When UPb in I4_1/amd, No. 141 is calculated with rMS-RPBEl, the net spin moment is 1.45 μB per atom.

We ran HSE06 on Hf2Mn in C2/m, No. 12 (at the lattice parameters of Hf2Mo) and found that its net spin moment is 1.11 μB per atom.

When Co7Sn3 in C2/m is calculated with PBEsol, the net spin moment is 0.57 μB per atom.

When L12 TiCo3 ([111] axis strained uniaxially by +0.75%) is calculated with LDA, the net spin moment is 0.00 μB per atom.